Relaxed structures from a DFT study of B on Ga's site at the Ga core of the 30° Shockley partial in GaSb (F-43m)

They can include metastable forms and reference structures, such as a clean host or a free molecule. Learned potentials proposed many of the starting structures, and made any amorphous part.

The defect in the dipole's cell (BGa287Sb288), relaxed in r2SCAN:
576
Lattice="23.1983 -21.2788 1.0439 21.9976 21.2788 -0.9209 0 0 17.3492" pbc="T T T"
Sb 13.516 10.183 -0.381
Ga 31.077 11.058 -0.317
Sb 18.603 6.645 -0.194
Sb 26.129 6.624 -0.165
Ga 21.115 7.515 -0.162
Ga 28.625 7.501 -0.225
Sb 21.085 10.17 -0.176
Sb 28.592 10.153 -0.23
Ga 23.592 11.047 -0.172
Ga 16.041 11.058 -0.246
Sb 16.067 13.723 -0.215
Ga 26.091 14.587 -0.167
Sb 23.708 3.085 -0.076
Ga 18.671 3.99 -0.123
Ga 26.201 3.971 -0.106
Sb 23.59 13.703 -0.134
Ga 18.59 14.596 -0.144
Sb 26.113 17.243 -0.087
Sb 18.659 17.252 -0.056
Ga 21.18 18.155 -0.028
Sb 14.019 -0.483 0.15
Ga 23.831 0.433 0.056
Ga 16.462 0.451 0.06
Ga 14.037 -3.147 0.304
Ga 29.087 -3.096 0.274
Sb 31.738 -7.455 0.447
Ga 11.611 -6.832 0.498
Sb 11.627 -4.218 0.507
Sb 34.516 -3.786 0.526
Sb 9.079 -7.588 0.637
Ga 34.273 -6.496 0.564
Ga 6.604 -3.134 0.77
B 36.806 -3.056 0.941
Sb 6.649 -0.455 0.932
Ga 4.213 0.48 1.044
Sb 44.598 -0.458 1.175
Ga 42.125 0.449 1.237
Sb 36.91 -0.672 1.331
Sb 4.566 3.122 1.303
Ga 7.121 3.99 1.375
Sb 7.18 6.652 1.48
Ga 37.315 4.044 1.611
Sb 37.354 6.682 1.649
Ga 9.716 7.503 1.694
Sb 12.36 3.045 1.833
Sb 34.857 3.137 1.797
Ga 32.365 7.553 1.79
Sb 32.344 10.193 1.821
Ga 12.255 11.093 1.763
Sb 14.811 6.639 1.867
Sb 29.888 6.632 1.933
Sb 17.308 10.186 1.938
Ga 27.34 11.035 1.948
Sb 10.367 -0.677 2.003
Ga 14.866 3.978 1.952
Ga 29.947 3.977 2.002
Sb 22.373 6.627 2.017
Ga 17.327 7.525 1.961
Ga 24.875 7.505 2.005
Sb 24.841 10.158 1.994
Ga 19.826 11.057 1.991
Sb 19.836 13.715 2.03
Sb 27.33 13.687 1.982
Ga 22.347 14.596 2.045
Sb 32.502 -0.446 2.134
Sb 19.941 3.096 2.071
Sb 27.462 3.088 2.066
Ga 22.444 3.974 2.08
Sb 22.395 17.253 2.135
Ga 24.903 18.151 2.112
Sb 25.135 -0.454 2.215
Ga 20.097 0.446 2.246
Ga 27.627 0.435 2.17
Ga 22.768 -17.264 2.344
Sb 17.61 -0.449 2.291
Ga 12.735 0.437 2.263
Sb 20.267 -18.169 2.375
Sb 22.834 -14.61 2.426
Ga 25.346 -13.722 2.44
Ga 22.833 -6.64 2.442
Sb 22.778 -3.986 2.374
Ga 17.756 -3.103 2.397
Ga 25.284 -3.106 2.379
Ga 17.848 -13.718 2.488
Sb 17.854 -11.067 2.516
Sb 25.373 -11.064 2.473
Ga 20.351 -10.18 2.471
Ga 27.889 -10.182 2.522
Sb 20.331 -7.526 2.456
Sb 27.887 -7.523 2.496
Ga 15.315 -6.665 2.535
Sb 15.274 -4.01 2.482
Sb 30.409 -3.977 2.468
Ga 32.936 -3.049 2.53
Ga 30.403 -6.634 2.581
Ga 10.335 -3.267 2.613
Ga 34.842 0.6 2.624
Sb 32.942 -11.094 2.691
Ga 12.851 -10.229 2.656
Sb 12.836 -7.585 2.691
Sb 35.478 -7.508 2.755
Ga 7.825 -6.719 2.824
Ga 37.982 -6.59 2.941
Sb 7.838 -4.075 2.885
Sb 37.924 -3.903 2.854
Ga 8.111 0.451 2.992
Ga 40.538 -3.118 3.109
Sb 3.048 -0.459 3.217
Ga 0.575 0.456 3.281
Sb 40.886 -0.476 3.38
Ga 38.39 0.307 3.435
Sb 8.432 3.068 3.529
Sb 38.527 3.025 3.698
Ga 36.112 7.546 3.837
Ga 10.998 3.886 3.925
Ga 33.641 4.122 3.949
Sb 10.995 6.578 3.897
Sb 33.598 6.739 3.958
Ga 13.515 7.505 4.01
Sb 13.515 10.185 3.959
Ga 31.095 11.047 4.015
Sb 18.596 6.638 4.146
Ga 28.635 7.515 4.108
Sb 28.597 10.166 4.106
Ga 16.026 11.102 4.077
Sb 16.036 13.78 4.096
Sb 16.151 3.092 4.165
Sb 31.21 3.083 4.151
Ga 18.665 3.98 4.22
Ga 26.204 3.97 4.23
Sb 26.14 6.625 4.17
Ga 21.109 7.513 4.178
Sb 21.083 10.17 4.162
Ga 23.592 11.05 4.166
Sb 23.599 13.708 4.202
Ga 18.57 14.611 4.193
Ga 26.104 14.593 4.17
Sb 26.151 17.252 4.248
Ga 31.277 0.405 4.319
Sb 23.713 3.088 4.259
Sb 18.58 17.268 4.257
Ga 21.117 18.154 4.297
Sb 28.808 -0.459 4.395
Sb 21.394 -0.448 4.401
Ga 16.294 0.447 4.43
Ga 23.881 0.437 4.376
Sb 23.997 -18.161 4.507
Ga 26.519 -17.261 4.525
Ga 21.514 -3.101 4.532
Sb 13.792 -0.477 4.545
Ga 19.004 -17.295 4.558
Sb 19.077 -14.632 4.636
Sb 26.594 -14.604 4.613
Ga 21.577 -13.733 4.603
Sb 21.598 -11.073 4.636
Ga 24.105 -10.185 4.637
Sb 24.093 -7.528 4.62
Ga 19.078 -6.647 4.626
Ga 26.605 -6.65 4.649
Sb 19.022 -3.993 4.563
Sb 26.568 -3.994 4.565
Ga 14.01 -3.128 4.646
Ga 29.084 -3.102 4.601
Ga 29.118 -13.724 4.682
Sb 29.157 -11.06 4.706
Ga 16.605 -10.189 4.696
Sb 16.584 -7.538 4.688
Sb 14.12 -11.098 4.789
Ga 31.682 -10.179 4.833
Sb 31.698 -7.503 4.779
Ga 11.548 -6.657 4.845
Sb 34.235 -3.885 4.797
Ga 34.218 -6.57 4.881
Sb 11.522 -3.986 4.861
Sb 9.072 -7.582 4.975
Ga 6.664 -3.146 5.102
Ga 34.911 0.666 5.149
Ga 36.802 -3.079 5.176
Sb 6.915 -0.479 5.209
Ga 4.415 0.452 5.334
Sb 44.499 -0.458 5.543
Ga 42.02 0.446 5.624
Sb 4.593 3.11 5.63
Sb 37.195 -0.478 5.675
Ga 7.136 3.98 5.694
Sb 7.19 6.645 5.805
Ga 37.348 4.028 5.888
Sb 37.368 6.672 5.976
Ga 9.722 7.5 6.026
Sb 34.878 3.168 6.052
Ga 12.253 11.102 6.099
Sb 12.321 3.028 6.19
Sb 14.797 6.624 6.21
Ga 32.363 7.551 6.162
Sb 32.345 10.192 6.174
Ga 14.847 3.957 6.297
Ga 29.941 3.98 6.299
Sb 29.882 6.634 6.27
Ga 17.314 7.529 6.292
Ga 24.877 7.504 6.338
Sb 17.295 10.196 6.261
Sb 24.838 10.158 6.331
Ga 27.338 11.031 6.288
Ga 19.818 11.057 6.323
Sb 27.322 13.682 6.328
Sb 32.755 -0.385 6.414
Sb 19.946 3.099 6.408
Sb 27.459 3.085 6.405
Ga 22.448 3.975 6.417
Sb 22.374 6.629 6.353
Sb 19.831 13.716 6.355
Ga 22.344 14.6 6.374
Sb 22.381 17.257 6.446
Ga 24.896 18.156 6.427
Ga 20.125 0.447 6.543
Sb 17.645 -0.454 6.562
Sb 25.098 -0.458 6.581
Ga 27.576 0.431 6.554
Sb 20.24 -18.169 6.716
Ga 22.749 -17.267 6.685
Sb 22.778 -3.988 6.714
Ga 17.761 -3.107 6.722
Ga 25.283 -3.109 6.715
Sb 22.825 -14.611 6.766
Ga 17.854 -13.714 6.818
Ga 25.335 -13.718 6.78
Sb 25.369 -11.06 6.811
Ga 20.353 -10.179 6.811
Sb 20.33 -7.525 6.799
Sb 27.888 -7.517 6.835
Ga 22.831 -6.643 6.783
Sb 15.279 -4.014 6.801
Sb 30.378 -3.96 6.821
Ga 12.569 0.422 6.764
Sb 17.856 -11.064 6.856
Ga 27.886 -10.179 6.863
Ga 15.322 -6.669 6.859
Ga 30.408 -6.625 6.918
Ga 32.887 -3.016 6.879
Sb 32.942 -11.099 7.028
Ga 12.852 -10.233 6.956
Sb 12.841 -7.591 6.955
Sb 35.47 -7.499 7.093
Ga 10.303 -3.263 7.14
Ga 7.817 -6.73 7.168
Ga 37.997 -6.639 7.334
Sb 7.812 -4.089 7.26
Sb 38.03 -3.978 7.404
Ga 40.574 -3.118 7.51
Sb 3.101 -0.453 7.474
Ga 7.937 0.476 7.498
Ga 0.624 0.455 7.555
Sb 10.29 -0.67 7.751
Sb 40.768 -0.456 7.79
Ga 38.286 0.48 7.931
Sb 8.392 3.089 7.887
Sb 38.51 3.138 8.071
Sb 10.983 6.583 8.24
Ga 36.115 7.55 8.166
Ga 10.975 3.897 8.275
Ga 33.646 3.992 8.276
Sb 33.631 6.651 8.29
Ga 13.507 7.508 8.348
Sb 13.514 10.186 8.295
Ga 28.627 7.5 8.448
Sb 28.593 10.151 8.443
Ga 16.038 11.068 8.431
Ga 31.079 11.054 8.35
Sb 16.17 3.092 8.501
Sb 31.177 3.116 8.479
Sb 26.131 6.622 8.509
Sb 18.597 6.658 8.481
Ga 21.112 7.521 8.513
Sb 21.077 10.177 8.499
Ga 23.586 11.052 8.503
Sb 16.062 13.732 8.462
Sb 23.581 13.709 8.541
Ga 18.586 14.6 8.532
Ga 26.084 14.589 8.508
Ga 31.409 0.475 8.555
Sb 23.711 3.084 8.598
Ga 18.669 4 8.552
Ga 26.205 3.969 8.568
Sb 26.097 17.245 8.588
Sb 18.641 17.257 8.618
Ga 21.165 18.154 8.646
Sb 28.916 -0.448 8.693
Ga 23.833 0.431 8.731
Ga 16.463 0.453 8.735
Sb 24.006 -18.162 8.833
Ga 26.527 -17.265 8.848
Sb 14.02 -0.482 8.825
Sb 21.343 -0.449 8.751
Ga 19.016 -17.27 8.908
Sb 26.599 -14.607 8.941
Ga 21.58 -13.724 8.944
Sb 19.012 -3.989 8.903
Sb 26.559 -3.986 8.91
Ga 21.509 -3.102 8.872
Sb 19.079 -14.613 8.978
Ga 29.125 -13.735 9.012
Sb 21.604 -11.067 8.975
Sb 29.157 -11.068 9.042
Ga 16.596 -10.19 9.034
Ga 24.11 -10.18 8.978
Sb 16.57 -7.537 9.029
Sb 24.099 -7.523 8.958
Ga 19.066 -6.644 8.966
Ga 26.61 -6.643 8.988
Ga 14.038 -3.146 8.979
Ga 29.068 -3.097 8.951
Sb 14.1 -11.077 9.124
Sb 31.692 -7.503 9.119
Sb 34.228 -3.879 9.129
Ga 31.68 -10.181 9.168
Ga 11.611 -6.834 9.173
Ga 34.209 -6.564 9.223
Sb 11.628 -4.219 9.181
Sb 9.08 -7.591 9.309
Ga 6.593 -3.135 9.445
Ga 36.774 -3.037 9.609
Sb 6.646 -0.455 9.607
Ga 4.209 0.478 9.717
Sb 44.597 -0.46 9.851
Ga 42.124 0.446 9.913
Sb 4.563 3.12 9.978
Ga 7.119 3.989 10.05
Sb 36.934 -0.39 10.066
Sb 7.178 6.651 10.156
Ga 37.318 4.053 10.284
Sb 37.358 6.69 10.323
Ga 9.715 7.503 10.371
Ga 12.254 11.104 10.437
Sb 12.36 3.046 10.508
Sb 34.833 3.216 10.486
Sb 14.81 6.643 10.543
Ga 32.366 7.556 10.459
Sb 32.345 10.195 10.492
Ga 14.866 3.981 10.627
Sb 29.89 6.631 10.607
Ga 17.323 7.539 10.64
Sb 17.298 10.204 10.625
Ga 27.34 11.035 10.62
Sb 10.366 -0.677 10.677
Sb 19.941 3.098 10.742
Sb 27.466 3.087 10.741
Ga 29.951 3.976 10.677
Sb 22.372 6.629 10.689
Ga 24.875 7.505 10.678
Sb 24.84 10.159 10.665
Ga 19.82 11.063 10.669
Sb 19.827 13.722 10.71
Sb 27.328 13.687 10.654
Ga 22.339 14.601 10.724
Sb 32.524 -0.437 10.808
Ga 27.631 0.433 10.848
Ga 22.445 3.974 10.753
Sb 22.372 17.258 10.82
Ga 24.886 18.151 10.791
Sb 25.138 -0.454 10.892
Ga 12.735 0.437 10.937
Ga 20.097 0.447 10.919
Sb 20.262 -18.167 11.049
Ga 22.765 -17.266 11.018
Sb 17.611 -0.449 10.965
Sb 22.833 -14.611 11.101
Ga 25.344 -13.724 11.115
Sb 25.37 -11.065 11.149
Ga 20.355 -10.176 11.146
Sb 20.334 -7.522 11.132
Ga 22.836 -6.638 11.119
Sb 22.783 -3.984 11.053
Ga 17.759 -3.103 11.071
Ga 25.29 -3.105 11.065
Ga 17.851 -13.709 11.163
Sb 17.857 -11.06 11.191
Ga 27.885 -10.185 11.199
Sb 27.88 -7.525 11.175
Ga 15.317 -6.666 11.208
Sb 15.276 -4.01 11.156
Sb 30.36 -3.978 11.165
Ga 32.866 -3.051 11.224
Ga 12.855 -10.233 11.329
Ga 30.396 -6.638 11.262
Ga 10.333 -3.267 11.286
Ga 34.814 0.707 11.33
Sb 32.941 -11.095 11.367
Sb 12.838 -7.588 11.364
Sb 35.476 -7.496 11.428
Ga 7.825 -6.721 11.496
Sb 7.836 -4.077 11.556
Ga 38.007 -6.641 11.669
Ga 8.109 0.451 11.666
Sb 38.051 -3.983 11.79
Ga 40.599 -3.127 11.846
Sb 3.047 -0.459 11.893
Ga 0.575 0.455 11.957
Sb 40.893 -0.474 12.065
Ga 38.431 0.398 12.153
Sb 8.432 3.068 12.204
Sb 38.541 3.086 12.396
Ga 36.118 7.547 12.518
Ga 10.998 3.887 12.6
Ga 33.627 4.173 12.644
Sb 10.995 6.58 12.573
Sb 33.592 6.777 12.644
Sb 13.515 10.192 12.635
Ga 13.515 7.51 12.686
Ga 31.097 11.045 12.689
Sb 16.151 3.092 12.838
Sb 31.213 3.089 12.831
Sb 18.596 6.637 12.818
Sb 26.141 6.625 12.843
Ga 28.636 7.515 12.781
Sb 21.084 10.169 12.834
Sb 28.598 10.166 12.779
Ga 16.026 11.103 12.788
Ga 23.592 11.05 12.839
Sb 16.032 13.783 12.84
Ga 26.105 14.592 12.843
Sb 23.714 3.089 12.932
Ga 18.665 3.979 12.892
Ga 26.206 3.97 12.904
Ga 21.109 7.512 12.851
Sb 23.599 13.708 12.875
Ga 18.568 14.61 12.884
Sb 26.15 17.252 12.92
Ga 31.288 0.407 12.991
Sb 18.583 17.265 13.003
Ga 21.118 18.155 13.009
Sb 28.817 -0.454 13.075
Sb 21.395 -0.447 13.074
Ga 16.294 0.446 13.104
Ga 23.882 0.438 13.051
Sb 23.995 -18.16 13.182
Ga 19.023 -17.271 13.237
Ga 26.518 -17.26 13.2
Sb 19.023 -3.992 13.238
Ga 21.515 -3.1 13.208
Sb 13.792 -0.478 13.219
Sb 19.087 -14.613 13.313
Sb 26.595 -14.603 13.289
Ga 21.586 -13.722 13.279
Sb 21.604 -11.065 13.313
Ga 24.11 -10.178 13.315
Sb 24.098 -7.522 13.298
Ga 19.079 -6.645 13.302
Ga 26.61 -6.644 13.332
Sb 26.573 -3.989 13.26
Ga 14.01 -3.128 13.318
Ga 29.091 -3.095 13.315
Ga 29.119 -13.721 13.358
Sb 29.159 -11.056 13.382
Ga 16.608 -10.185 13.372
Sb 16.586 -7.536 13.363
Sb 14.124 -11.096 13.466
Ga 31.684 -10.172 13.507
Sb 31.702 -7.495 13.457
Ga 11.548 -6.659 13.517
Sb 11.522 -3.987 13.532
Sb 34.257 -3.874 13.465
Sb 9.073 -7.584 13.648
Ga 34.221 -6.558 13.559
Ga 6.664 -3.147 13.774
Ga 34.906 0.711 13.841
Sb 6.916 -0.48 13.883
Ga 36.807 -3.071 14.002
Ga 4.417 0.453 14.009
Sb 44.507 -0.456 14.226
Sb 37.193 -0.45 14.34
Ga 42.031 0.452 14.298
Sb 4.595 3.112 14.304
Ga 7.138 3.983 14.368
Sb 7.193 6.65 14.48
Ga 37.354 4.04 14.595
Sb 34.876 3.206 14.733
Sb 37.372 6.681 14.664
Ga 9.724 7.507 14.702
Ga 12.257 11.111 14.776
Sb 12.321 3.027 14.864
Sb 14.798 6.622 14.884
Sb 29.881 6.638 14.946
Ga 32.358 7.563 14.853
Sb 17.305 10.177 14.946
Sb 32.342 10.201 14.856
Ga 14.847 3.955 14.971
Ga 29.94 3.984 14.976
Sb 22.376 6.627 15.025
Ga 17.318 7.514 14.97
Ga 24.878 7.503 15.011
Sb 24.84 10.156 15.003
Ga 27.34 11.03 14.961
Ga 19.825 11.05 15.001
Sb 19.84 13.708 15.035
Sb 27.324 13.68 15
Sb 32.77 -0.37 15.095
Sb 19.947 3.096 15.079
Sb 27.458 3.089 15.081
Ga 22.448 3.974 15.09
Ga 22.351 14.595 15.052
Sb 22.403 17.253 15.133
Ga 24.911 18.157 15.106
Sb 17.645 -0.454 15.235
Ga 20.124 0.446 15.216
Ga 27.577 0.435 15.23
Sb 25.099 -0.456 15.256
Sb 20.243 -18.164 15.394
Ga 22.753 -17.263 15.363
Sb 22.829 -14.606 15.442
Sb 22.775 -3.986 15.392
Ga 17.759 -3.107 15.395
Ga 25.279 -3.107 15.399
Ga 12.569 0.42 15.438
Ga 17.858 -13.709 15.497
Ga 25.34 -13.711 15.456
Sb 17.858 -11.06 15.533
Sb 25.377 -11.052 15.487
Ga 20.355 -10.176 15.487
Ga 27.896 -10.166 15.54
Sb 20.33 -7.523 15.475
Sb 27.906 -7.503 15.514
Ga 15.322 -6.668 15.534
Ga 22.831 -6.64 15.46
Sb 15.277 -4.014 15.475
Sb 30.455 -3.934 15.522
Ga 12.852 -10.231 15.632
Sb 12.84 -7.59 15.63
Ga 30.429 -6.6 15.603
Ga 33.006 -2.99 15.603
Sb 32.947 -11.09 15.702
Sb 35.471 -7.485 15.774
Ga 7.82 -6.731 15.842
Ga 10.305 -3.263 15.812
Sb 7.815 -4.09 15.931
Ga 37.97 -6.568 16.068
Ga 40.527 -3.103 16.244
Sb 3.106 -0.452 16.151
Ga 0.631 0.46 16.233
Ga 7.938 0.477 16.172
Sb 37.922 -3.873 16.345
Sb 10.29 -0.67 16.426
Sb 40.774 -0.447 16.465
Ga 38.267 0.416 16.623
Sb 8.393 3.09 16.561
Sb 38.495 3.09 16.768
Ga 36.111 7.555 16.847
Ga 10.976 3.897 16.949
Sb 10.984 6.584 16.913
Ga 33.652 3.986 16.969
Sb 33.631 6.647 16.975
Ga 13.509 7.505 17.022
Ga 31.407 0.48 17.227
Sb 16.17 3.09 17.174
Sb 31.177 3.121 17.156
Sb 21.34 -0.449 17.426
Sb 28.916 -0.447 17.367
Sb 24.013 -18.157 17.509
Ga 26.534 -17.257 17.523
Ga 21.501 -3.101 17.546
Ga 19.001 -17.291 17.588
Sb 26.608 -14.598 17.616
Ga 21.575 -13.731 17.619
Sb 21.603 -11.071 17.65
Sb 24.101 -7.523 17.633
Ga 19.063 -6.644 17.641
Sb 19.007 -3.989 17.578
Sb 26.572 -3.983 17.583
Sb 19.073 -14.628 17.654
Ga 29.135 -13.72 17.687
Sb 29.176 -11.047 17.717
Ga 16.595 -10.19 17.71
Ga 24.109 -10.181 17.652
Sb 16.568 -7.537 17.704
Ga 26.613 -6.64 17.661
Sb 14.098 -11.073 17.802
Ga 31.704 -10.145 17.842
